HfReB2 in Amm2 by PBEsol => bulk modulus B$_0$ 281 GPa
ordered Ba$_{0.8}$Ca$_{0.2}$Se in R$\bar{3}$m by HSE06 => computed minimum direct band gap 3.046 eV
TaGe in I41md by LDA => N(E) within ~0.2 eV of E$_F$ 0.854 states/eV per atom, average v$_F$ 2.348 10⁵ m/s
PbSnSSe in P2/m by PET-OMat-S (machine-learned potential) => bulk modulus B$_0$ 46 GPa